HSE06 on r²SCAN+rVV10 geometries run on a (111) superlattice of perovskite SrTiO3 and CaHfO3, 2 and 2 cation planes in turn, stress-free, space group R3 (remark: not checked against measurements) finished: calculated band-gap energy = 4.65 eV
HSE06 on r²SCAN+rVV10 geometries run on noncentrosymmetric orthorhombic Pca2₁ polymorph of Hf0.75Zr0.25O2, stress-free, Hf24Zr8O64 SQS supercell, one configuration finished: calculated band-gap energy = 5.82 eV
DFT (r2SCAN) run on wurtzite-phase Zn0.67Mg0.33O in which selenium occupies 8.33% of the anion positions, stress-free, Zn32Mg16O44Se4 SQS supercell, one configuration (remark: the same calculation in HSE06 missed its lab check) finished: calculated band-gap energy (counting any defect levels) = 1.83 eV
HSE06 on r²SCAN+rVV10 geometries run on polar orthorhombic (Pca21) Hf0.5Zr0.5O2 with Sc on 12.5% of the cation sites and Nb on 12.5% of the cation sites, at zero stress, one Hf12Zr12Sc4Nb4O64 SQS realization, spatially uniform switching, roles of polar and spacer layers exchanged (remark: another path to the same state is lower) finished: calculated band-gap energy (at the transition state) = 4.97 eV
DFT-PBEsol run on Y/P co-doped tetragonal Hf0.5Zr0.5O2 (P42/nmc) with 9.38% Y and 9.38% P on the cation sites, stress-free, Hf13Zr13Y3P3O64 SQS supercell, one configuration (remark: not checked against measurements; the tetragonal cell is distorted, and is tetragonal only on average) finished: calculated band-gap energy (counting any defect levels) = 3.96 eV
r²SCAN+rVV10 run on HfO2 (polar orthorhombic Pca2₁) doped with Gd on 6.25% of the cation sublattice and charge-balanced by vacancies on 1.56% of O sites, (001) film, εxx = εyy = 0%, single SQS cell (Hf30Gd2O63) (remark: not checked against measurements; 4f levels left out) finished: calculated band-gap energy (counting any defect levels) = 3.80 eV
DFT-PBEsol run on antipolar orthorhombic (Pbca) ZrO2 with Y on 6.25% of the cation sites and compensating vacancies on 1.56% of the O sites, clamped to the polar phase's (001) plane at +1% biaxial strain, in its own lowest orientation, one quasi-random Zr30Y2O63 cell (remark: not checked against measurements) finished: calculated band-gap energy (counting any defect levels) = 3.45 eV
HSE06 on r²SCAN+rVV10 geometries run on ZrO2 in the tetragonal P42/nmc structure with Sr replacing 3.12% of the cations, charge-balanced by vacancies on 1.56% of the O sites, -3% biaxial strain relative to the polar phase's (001) plane, lowest-energy orientation for this phase, one Zr31SrO63 SQS cell (remark: not checked against measurements) finished: calculated band-gap energy (counting any defect levels) = 5.43 eV
HSE06 on r²SCAN+rVV10 geometries run on rutile-type TiO2 with 2 Zr substituted for Ti per 8 formula units, one SQS supercell relaxed to zero stress, P1 symmetry (remark: not checked against measurements) finished: calculated band-gap energy = 3.72 eV
HSE06 on r²SCAN+rVV10 geometries run on AlN (wurtzite), B content 16.7% of cation sites, (0001) film, -1% biaxial strain, Al40B8N48 SQS cell, homogeneous polarization switching via the h-BN-like structure finished: calculated band-gap energy (at the transition state) = 4.48 eV
HSE06 on r²SCAN+rVV10 geometries run on Hf0.5Zr0.5O2 (polar orthorhombic Pca2₁) doped with Sc on 6.25% of the cation sublattice and charge-balanced by vacancies on 1.56% of O sites, film orientation (111), -3% biaxial strain, single quasi-random Hf15Zr15Sc2O63 supercell, lowest unconstrained path located for switching 32 formula units finished: calculated band-gap energy (at the transition state) = 5.42 eV
DFT (LDA) run on cerium-doped HfO2, monoclinic P21/c polymorph, 3.12% cation-site doping, stress-free, Hf31CeO64 SQS supercell, one configuration (remark: not checked against measurements) finished: calculated band-gap energy (counting any defect levels) = 2.25 eV